First-principles data

Crystal & Symmetry & System & Theory & Remark & Result \\
\hline
clean (110) facet of RuO2 & - & ordered monolayer of the thiol C12H26S (R-SH → RS* + H*, R = dodecyl, H* on a surface anion) & rev-vdW-DF2 & not checked against measurements; r2SCAN+rVV10's magnetism here may be an artefact; a small difference, which magnifies errors; at one density or more, without spin, though the layer may be magnetic & reaction energy per added molecule (on going from 2.55 to 3.40 per nm², negative if favourable) -2.2 eV \\
hexagonal molybdenum phosphide (MoP) & P-6m2, no. 187 & B at an interstitial site (B_i), most stable position, B coordination: 3 P + 6 Mo & r2SCAN & - & Bader charge of B -0.24 e; Bader volume of B 7.2 Å³ \\
a Si vacancy near the interface of SiO2 on 4H-SiC(11-20) & - & 0.7 Å into the 4H-SiC from interface 2, at a site bonded to 3 C + 1 O, Fermi level at the VBM of 4H-SiC, against Si & HISS & one site in one model; the defect moves or rebonds away from this site; includes a wider rearrangement of the stack; its rebonding leaves an atom further out short of a bond; a broken-symmetry spin state; not checked against measurements & formation energy (charge 0) 4.71 eV \\
hydroxylated monoclinic HfO2(-111), with 2.3 terminal OH, 2.3 bridging OH and 2.3 H2O per nm² & - & C atom (in C9H21O3Ti; bonded to 3 H and C; one of 6 alike) of the adsorbed product of the step O-H* + Ti(OiPr)4 → O-Ti(OiPr)3* + iPrOH, coverage 0.76 per nm² & r2SCAN on r2SCAN+rVV10 geometries & the product may have lower forms & Bader charge of C (ground state) 0.05 e; Bader charge of C (with the core hole, counting its charge) -1.09 e; adsorbate's gain of Bader electrons with the core hole (which overstates the charge transfer) 0.13; range of the initial-state C 1s shifts over the like atoms (highest less lowest) 0.30 eV \\
a-In–Ga–Zn–O with cation ratio In:Ga:Zn = 1:2:1 & - & 11 O atoms (those within 4 Å of the defect) at interstitial H (charge -1; as H on metal; nearest metals Zn at 1.6 Å, Ga at 1.9 Å, Ga at 3.0 Å, Ga at 3.1 Å and Ga at 3.2 Å) & r2SCAN & not checked against measurements; a learned potential made the glass; usually not the lowest form at this charge; without the cell's charged background, about 0.2 eV higher per unit of positive charge & mean initial-state O 1s binding-energy shift (relative to the same atoms without the defect) -0.09 eV \\
hexagonal tantalum disilicide (TaSi2) & P6_222, no. 180 & vacancy-mediated Ir diffusion, substitutional on the Ta site, paired with a Ta vacancy, chemical potentials limited by the elemental phases or spontaneous vacancy formation, competing compounds neglected & optB86b-vdW on r2SCAN geometries & the same calculation in r2SCAN missed its lab check; an upper bound; a lower path may be missing; diffusion in real samples may be far faster & activation energy of diffusion with equilibrium vacancies (Ta-rich) 8.38 eV; activation energy of diffusion with equilibrium vacancies (Si-rich) 7.02 eV \\
orthorhombic disilicon dinitride oxide (Si2N2O) & Cmc2_1, no. 36 & B-P pair (B_Si–P_Si), most stable configuration of each charge state & HSE06 & the pair may not be bound; not checked against measurements & transition level above the valence band top at a hydrostatic volume change of -1.5% (0/-2) 5.310 eV; transition level above the valence band top at a hydrostatic volume change of +1.5% (0/-2) 5.209 eV; transition level above the valence band top at +2% biaxial strain in the (001) plane (0/-2) 5.231 eV; transition level above the valence band top at -1% strain under uniaxial stress along [100] (0/-2) 5.223 eV; transition level above the valence band top at +1% strain under uniaxial stress along [100] (0/-2) 5.290 eV \\
amorphous indium zinc oxide with an atomic In:Zn ratio of 1:1 & - & O atom (bonded to 4 In at 2.03 to 2.32 Å), non-defective cell, melt-quench realization 6 & r2SCAN & such values missed their lab check; a learned potential made the glass & quadrupole coupling C_Q of ¹⁷O -4.52 MHz; field-gradient asymmetry η 0.43 \\
reaction Mo((CH3)3CN)2(N(CH3)2)2* → Mo((CH3)3CN)(N(CH3)2)2* + (CH3)3CN* on Si-terminated tetragonal MoSi2(112) precovered with 3.6 I per nm² & - & slab cell with a surface area of 1.65 nm² & optB88-vdW//rev-vdW-DF2 & the same calculation in rev-vdW-DF2 missed its lab check on clean surfaces' barriers; the surface itself rearranges; the clean surface was searched harder than the layer; it binds differently on the clean surface; the clean surface's value is doubtful & energy of the transition state less that on the clean surface, both relative to the gas 0.89 eV \\
amorphous indium zinc oxide with an atomic In:Zn ratio of 1:5 & - & O atom (bonded to 4 Zn; 3.85 Å from the defect) at an O vacancy holding two H (charge +2; as one H on metal and a hydroxyl; the missing O was bonded to 2 In and 2 Zn; nearest metals Zn at 1.8 Å, In at 2.4 Å, In at 2.4 Å, Zn at 2.8 Å and Zn at 3.6 Å) & HSE06 on r2SCAN geometries & such values missed their lab check; a learned potential made the glass & quadrupole coupling C_Q of ¹⁷O 5.53 MHz \\
initially bare VN(100), after replacing 6.0 N per nm² by 3 Cl each & - & 0.67 nm² cell & r2SCAN+rVV10 & a rebuilt layer, which a real surface needn't reach; its electronic state is in doubt & mean Bader charge (added Cl bonded to 3 V, with at least one of those over 0.6 Å above it) -0.64 e; mean Cl-V bond length (added Cl bonded to 3 V, with at least one of those over 0.6 Å above it) 2.442 Å \\
clean (110) surface of GaSb & - & reaction H2Se(g) → SeH* + H* (dissociative adsorption; SeH goes to the Ga atom and H to the Sb atom) at two bonded surface atoms (bare Ga and bare Sb), in-plane supercell area 1.58 nm² & r2SCAN+rVV10 & - & Bader charge of the reacting Sb atom at the transition state -0.23 e; Bader charge of the reacting Ga atom at the transition state 0.48 e; Bader charge of the reacting Se atom at the transition state -0.20 e; Bader charge of the reacting H atom at the transition state -0.05 e \\
corundum (alumina) & - & Mg-Zn pair (Mg_Al–Zn_Al), Q = 0, S = 1, ~C1 & HSE06 & - & net spin on all the Al atoms -0.03 electrons; net spin on all the Mg atoms 0.00 electrons; net spin on all the O atoms 1.89 electrons; net spin on all the Zn atoms 0.14 electrons \\
β-ZrF4(100) with one ZrF4 adunit & - & reaction Zr* + 4 F* + 4 iPrOH(g) → Zr(OiPr)4(g) + 4 HF(g) at the added Zr atom (originally bonded to 6 F), 1.54 nm² slab cell & ωB97M-V//r2SCAN+rVV10 & r2SCAN+rVV10 missed its lab check on which materials etch & overall reaction energy per atom removed 3.75 eV \\
clean (110) surface of InAs & - & reaction Te(C2H5)2(g) → TeC2H5* + C2H5* (dissociative adsorption; TeC2H5 goes to the In atom and C2H5 to the As atom) at two bonded surface atoms (bare In and bare As), in-plane supercell area 1.57 nm² & transition-state theory on RPBE//r2SCAN+rVV10 & r2SCAN+rVV10 missed its lab check on barriers & log10 of the rate constant of crossing the barrier in s⁻¹ (from the adsorbed state, 400 °C) 2.2 \\
zinc-blende indium phosphide & - & Sr substitutional on In (Sr_In), defects of charge -1, ignoring scattering from mobile carriers & PBEsol (partly with r2SCAN force constants) + T-matrix and Boltzmann transport & the same calculation in r2SCAN missed its lab check on dopants that give free carriers; the defect's scattering is probably a little low & threshold defect concentration (lowering the lattice thermal conductivity at 300 K by 10%) 1.1e+18 cm⁻³; threshold defect concentration (lowering the lattice thermal conductivity at 300 K by 50%) 2.8e+19 cm⁻³ \\
gaseous NbO(OMe)3 & - & name: trimethoxooxoniobium & binary-encounter-Bethe (BEB) theory on G0W0 levels//ωB97X-D3(BJ) & not checked against measurements & electron-impact ionization rate coefficient (Maxwellian electrons, kT = 2 eV) 3.5e-16 m³/s; electron-impact ionization rate coefficient (Maxwellian electrons, kT = 3 eV) 3.2e-15 m³/s; electron-impact ionization rate coefficient (Maxwellian electrons, kT = 5 eV) 2.3e-14 m³/s; electron-impact ionization rate coefficient (Maxwellian electrons, kT = 10 eV) 1.3e-13 m³/s \\
a shorted capacitor of wurtzite Al0.67Sc0.33N (0001) between Mo(110) electrodes & - & 8 cation planes thick, ordered alloy with zigzag chains of the rarer cation, bcc Mo strained to fit the film, abrupt single-domain model, with Ta in place of the metal of the electrode's first plane at its top interface, at the bottom electrode & PBEsol with a finer k-mesh on r2SCAN+rVV10 geometries & the same calculation in r2SCAN+rVV10 missed its lab check; includes any change in the interface's bonding & change in the electron barrier on polarization switching (pointing away from the electrode minus toward it) -0.38 eV \\
hcp-Ru Σ7 (0001) twist GB with Mn at the boundary & - & solute in place of Ru, solute density per area 0.75 nm⁻² & r2SCAN & - & shortest Mn-Ru distance 2.57 Å; Bader charge of the Mn solute 0.72 e; expansion normal to the boundary, relative to the clean one 0.00 Å; magnetic moment of the Mn solute 3.40 μB \\
polar tetragonal (P4mm) BaTiO3(001) slab between the (001) faces of two short-circuited platinum electrodes & - & 17 cation monolayers, BaO-terminated, fcc Pt pseudomorphically strained to the film, abrupt interfaces, monodomain, Ca fully replacing the outermost cations at the upper interface, P pointing away from the upper interface, planes indexed from the interface the polarization points away from & r2SCAN+rVV10 & not checked against measurements & mean cation Bader charge in cation plane 1 1.56 e; mean cation Bader charge in cation plane 2 2.29 e; mean cation Bader charge in cation plane 3 1.56 e; mean cation Bader charge in cation plane 4 2.28 e; mean cation Bader charge in cation plane 5 1.56 e; mean cation Bader charge in cation plane 6 2.28 e \\
Ru at the Σ9 (114)[1-10] symmetric tilt grain boundary in fcc Cu & - & substituting for Cu, 0.92 solute atoms per nm² & r2SCAN + Landauer transport & this method missed its lab check on pure metals' clean boundaries; a lower structure may exist; may not be converged & specific resistance added to the clean boundary's 0.13 fΩ m²; specific resistance 0.248 fΩ m²; mean electron reflection probability 21.9 %; Landauer conductance per area 0.8844 ×10¹⁵ S/m² \\
clean (10-10) facet of GaN & - & ordered monolayer of the sulfonic acid C12H26O3S (R-SO3H → RSO3* + H*, R = dodecyl, H* on a surface anion) & rev-vdW-DF2 & not checked against measurements; a small difference, which magnifies errors & reaction energy per added molecule (on going from 2.43 to 3.04 per nm², negative if favourable) -5.0 eV; reaction energy per added molecule (on going from 3.04 to 4.06 per nm², negative if favourable) -3.3 eV \\
clean (0001) face of AlN in the (2×2) aluminum-adatom phase & - & neutral P atom on N's site, A_cell = 1.00 nm² & RPBE//r2SCAN+rVV10 & r2SCAN+rVV10 missed its lab check & segregation energy from the sixth atomic layer to the second atomic layer (negative if favourable) -2.07 eV \\
Ge(111), with one H on each top Ge atom, after adsorbing 1.6 HF per nm² & - & 1.25 nm² cell & rev-vdW-DF2//r2SCAN+rVV10 & a rebuilt layer, which a real surface needn't reach; r2SCAN+rVV10 missed its lab check on level shifts & shift of the vacuum level from the unmodified surface (against the potential deep in the slab) 0.56 eV \\
a-In–Ga–Zn–O with cation ratio In:Ga:Zn = 2:1:2 & - & O atom (neighbours Ga at 1.84 Å (which has 4 O), Ga at 1.85 Å (4 O), Zn at 1.98 Å (4 O)), defect-free quenched configuration #7, spectral broadening 1 eV, measured ZnO peak used as the energy calibration standard & r2SCAN with half a core hole & not checked against measurements; a learned potential made the glass & peak cross-section of the O K-edge absorption (1st of 2 peaks) 1.35 Mb; peak cross-section of the O K-edge absorption (2nd of 2 peaks) 1.34 Mb \\
unpassivated a-InGaZnO4 surface & - & reaction SiCl4 → SiCl3* + Cl* (dissociative adsorption), A_cell = 1.16 nm² & RPBE//r2SCAN+rVV10 & r2SCAN+rVV10 missed its lab check on barriers; one patch of a glass that a learned potential made & activation barrier (from the adsorbed state) 0.27 eV; transition-state energy (relative to the separated reactants) 0.71 eV; reverse barrier (largest rise from a minimum to a saddle) 1.90 eV; overall barrier (largest rise from any state to a later one) 0.71 eV \\
aqueous reaction of water with the SiO2 model cluster Si(OSiH3)(OH)2-OH that breaks the Si–O bond & - & associative reaction in pure water with 3 more waters included explicitly & r2SCAN-D4/SMD//B3LYP-D4 & this method missed its lab check & Gibbs energy of the reactant complex relative to the separated reactants (25 °C) 5.0 kJ/mol; Gibbs energy of the first transition state relative to the separated reactants (Si-O forms, 25 °C) 52.3 kJ/mol; Gibbs energy of the first intermediate relative to the separated reactants (adduct, 25 °C) 49.9 kJ/mol; Gibbs energy of the second intermediate relative to the separated reactants (adduct, 25 °C) 71.0 kJ/mol; Gibbs energy of the third intermediate relative to the separated reactants (adduct, 25 °C) 46.7 kJ/mol; Gibbs energy of the fourth transition state relative to the separated reactants (Si-O breaks, 25 °C) 53.3 kJ/mol \\
amorphous indium zinc oxide with an atomic In:Zn ratio of 2:1 & - & Zn atom (bonded to 4 O; 3.64 Å from the defect) at an O vacancy holding one H (charge -1; as H on metal; the missing O was bonded to 3 In; nearest metals In at 1.8 Å, In at 2.0 Å, In at 3.0 Å, In at 3.5 Å and Zn at 3.5 Å) & LAK on r2SCAN geometries & such values missed their lab check; a learned potential made the glass; it may ionize in a larger cell; metals trap two of the electrons, and in HSE06 such forms are almost never as stable as charge +1; includes a lasting rearrangement of the glass & quadrupole coupling C_Q of ⁶⁷Zn 20.8 MHz \\
(101)-oriented α-cristobalite SiO2 with a single-silanol surface concentration of 4.9 × 10¹⁴ cm⁻² & - & C atom (in C6H17HfN2O2; bonded to 3 H and N; one of 2 alike) of the adsorbed product of the step O-Hf(NEtMe)3* + H2O2 → O-Hf(NEtMe)2(OOH)* + HNEtMe (earlier: Hf(NEtMe)4 binds at O-H and loses NEtMe as HNEtMe), adsorbed at a surface density of 0.61 × 10¹⁴ per cm² & HSE06 ΔSCF on r2SCAN+rVV10 geometries & not checked against measurements; the product may have lower forms & core-level C 1s binding-energy shift (relative to C bonded to 3 H and N in gaseous Hf(NEtMe)4, a mean over 4 such atoms) -0.17 eV \\
amorphous In-Ga oxide (In:Ga = 1:5) & - & O atom (bonded to 3 Ga; 3.62 Å from the defect) at an O vacancy holding one H (charge +1; as H on metal; the missing O was bonded to 1 In and 2 Ga; nearest metals Ga at 1.6 Å, Ga at 2.0 Å, In at 2.5 Å, Ga at 3.3 Å and Ga at 3.6 Å) & HSE06 on r2SCAN geometries & such values missed their lab check; a learned potential made the glass & quadrupole coupling C_Q of ¹⁷O 5.64 MHz \\
gas-phase formation of SiH2ISiCl3 and SiCl3I from SiH2I2 and Si2Cl6 by silylation & - & - & PW6B95-D3(BJ)//ωB97X-D3(BJ) & not checked against measurements; a lower saddle may exist & activation enthalpy at 298 K (from separated reactants, singlet path) 265.8 kJ/mol \\
Rh(CH2CHCH2)2* + O* → Rh(CH2CHCH2)(CH2CHCH)* + OH* step on the (100) surface of Rh & - & - & harmonic transition-state theory on r2SCAN+rVV10//rev-vdW-DF2 & the same calculation in rev-vdW-DF2 missed its lab check on barriers & log10 of the forward rate constant in s⁻¹ (200 °C, per site at unit coverages) 2.3; log10 of the forward rate constant in s⁻¹ (300 °C, per site at unit coverages) 4.1; log10 of the forward rate constant in s⁻¹ (400 °C, per site at unit coverages) 5.4; log10 of the backward rate constant in s⁻¹ (300 °C, per site at unit coverages) 2.6 \\